Simulation summary

Compound, Symmetry, Case, Method, Remark, Result
Lu2Na2OS3, "C2, #5", -, DFT (r2SCAN), doubtful: the cell's symmetry or starting geometry may have kept it from a lower structure, mixing enthalpy with respect to I41/amd NaLuO2 and I41/amd NaLuS2 132.3 meV/atom
As2In3Sb, "Cmc21, #36", "(110)-oriented surface, film thickness 8.6 Å", DFT (LDA), -, ionization potential (IP) 5.1 eV
Mn6Sn6Zr, "P6/mmm, #191", "cadmium at the tin position (site 2 of 3), 1/18 substitution", MACE-MPA-0 (machine-learned potential), -, substitution energy 0.7 eV
Mg4Rh2Ag3, P-3m1, "(10-10) surface, 7.7 Å film", DFT (r2SCAN), -, density of states N(E) averaged over approximately E_F ± 0.2 eV 0.413 states/eV per atom
ordered Cd0.25Hg0.5Zn0.25S, "C2, #5", -, DFT (r2SCAN), -, harmonic mean of the directional hole effective masses 0.230 mₑ
Pd2PtZr, "Cmcm, #63", "(001)-oriented surface, film thickness 4.6 Å", EAM (force field), -, surface energy per unit area 1.7 J m⁻²
Co5FeGa2, "I4/mmm, #139", "neutral iron on the gallium site, supercell size: 32 atoms, reference: pure elements", SevenNet-l3i5 (machine-learned potential), -, defect formation enthalpy ΔH_f 0.2 eV
Bi2O2Sr2Te3, "C2/m, #12", -, hybrid DFT (HSE06), -, computed band gap E_g 1.3 eV
Ag2Cu7, "C2/m, #12", -, DFT (r2SCAN), -, density of states N(E) averaged over approximately E_F ± 0.2 eV 0.273 states/eV per atom
MgGa2, P63/mmc, "(0001) surface, 13.6 Å film", mBEEF, doubtful, density of states N(E) averaged over approximately E_F ± 0.2 eV 0.430 states/eV per atom
Au2CaSr2, "P4/mbm, #127", "scandium at the calcium position, 1/6 substitution", DFT (PBEsol), -, substitution energy 0.6 eV
Cu3Sn, I4/mmm, "(100) surface, 7.7 Å film", DFT (PBEsol), doubtful, density of states N(E) averaged over approximately E_F ± 0.2 eV 0.426 states/eV per atom
AgPd2Zn, "Fm-3m, #225", "cobalt at the palladium position, 1/16 substitution", DFT (r2SCAN), "doubtful: the run may have ended in a false, metastable or unconverged electronic or spin state", substitution energy 1.9 eV
CuBiSF2, Cmcm, "neutral F vacancy, 30-atom cell", DFT (r2SCAN), -, mean outward relaxation of the nearest neighbours around the defect -0.017 Å; displacement d_max of the most displaced host atom 0.731 Å
Al4CoPtRu2, "Cmmm, #65", "neutral platinum on the ruthenium site, cell size N_atoms = 32", DFT (PBEsol), -, density of states N(E) averaged over approximately E_F ± 0.4 eV 0.325 states/eV per atom; spin polarisation near the Fermi level 2.01 %; net spin magnetic moment per cell 1.03 μB; largest local magnetic moment (spin contribution) 0.373 μB
iridium monoboride, "P-6m2, #187", "carbon at the boron position, 1/18 substitution", DFT (r2SCAN), -, substitution energy 2.7 eV